When a C atom (in CH3; bonded to 3 H, and to Si of the surface) of reacted AlMe3 (split into C2H6Al (on O) and CH3 (on Si)) on dried amorphous SiO2, with strained, exposed Si and 1.4 free OH per nm² (coverage 0.69 per nm²) is calculated with r2SCAN+rVV10 (remark: one small patch, and a learned potential made the glass; the surface is metastable, as it has a lower form; other products may be lower), the C-H bond distance is 1.09 Å, the C(adsorbate)-Si(surface) bond distance is 1.84 Å and the height above the topmost non-hydrogen atom of the adsorbate-free surface is 0.0 Å. We ran r2SCAN+rVV10 on a C atom (bonded to H, 2 C and Co, and to Ru of the surface) of intact adsorbed CoCp2 on Ru(0001)-p(2×2)-O (θ = 1/4, hcp sites) (coverage = 0.99/nm2) and found that its C-H bond distance is 1.19 Å, its C–C bond length is 1.44 Å, its C-Co bond distance is 2.13 Å, its C(adsorbate)-Ru(surface) bond distance is 2.22 Å and its height above the topmost non-hydrogen atom of the adsorbate-free surface is 1.1 Å. When a C atom (in C3H7O; bonded to 3 H and C; one of 2 alike) of reacted acetone (turned into C3H7O (with H from the slab, on Si)) on (2×1)-reconstructed Si(100) surface with one Si–OH and one Si–H per dimer, all Si–OH on the same side of the row (coverage = 0.85/nm2) is calculated with r2SCAN+rVV10 (remark: other products may be lower), the C-H bond distance is 1.09 Å, the C–C bond length is 1.52 Å and the height above the topmost non-hydrogen atom of the adsorbate-free surface is 1.1 Å. When a C atom (in C5H13O2Si; bonded to 3 H and C) of the adsorbed product of the step O-H* + Si(nPr)(OMe)3 → O-Si(nPr)(OMe)2* + MeOH on hydroxylated monoclinic HfO2 (-111) facet with 2.3 terminal OH and 2.3 μ-OH groups per nm² (coverage = 0.76/nm2) is calculated with r2SCAN+rVV10 (remark: the product may have lower forms), the C-H bond distance is 1.09 Å, the C–C bond length is 1.52 Å and the height above the topmost non-hydrogen atom of the adsorbate-free surface is 4.3 Å. We ran r2SCAN+rVV10 on a C atom (bonded to 3 H and C; one of 2 alike) of intact adsorbed SiH3(NEt2) on a-Al2O3 (7.2 OH/nm²) (coverage = 0.90/nm2) (remark: one small patch, and a learned potential made the glass; the surface is metastable, as it has a lower form) and found that its C-H bond distance is 1.09 Å, its C–C bond length is 1.52 Å and its height above the topmost non-hydrogen atom of the adsorbate-free surface is 1.3 Å.